Simulation summary

compound, space group, case, functional, remark, result
CdZnCl4 (cadmium zinc chloride), "C2/m, No. 12", -, PBE, -, calculated smallest direct gap 3.846 eV
CdZn5SeTe5, "P3m1, No. 156", (11-20)-plane biaxial strain: +0.8%, PBEsol, -, calculated smallest direct gap 0.349 eV
Ge3Si3N8, C2, -3% uniaxial strain along [001], PBEsol, -, calculated smallest direct gap 2.896 eV
silver antimony selenide, "P4/mmm, No. 123", -0.75% [110] uniaxial strain, PBEsol, -, volume 23 Å³ per atom
Al4Ta3C6 (aluminum tantalum carbide), "R-3m, No. 166", -, PBEsol, -, volume 11 Å³ per atom
LiCo6P4, P-6m2, -2% biaxial strain in the (11-20) plane, PBE, -, "density of states within about 0.4 eV of the Fermi level 0.580 states/eV per atom; mean in-plane stress, positive in tension -7.814 GPa"
cadmium tetraphosphide, "P2_1/c, No. 14", +2.25% [001] uniaxial strain, PBE, doubtful: it includes the strain energy of another functional's geometry, energy relative to the unstrained cell -0.703 meV/atom
Hf2Ta3C5, C2/m, -, PBE, -, lattice constant a 10.14 Å; lattice constant b 4.551 Å; lattice constant c 7.168 Å; density 13.61 g/cm³; mean distance to the nearest neighbour 2.251 Å; β of the conventional cell 134.9 °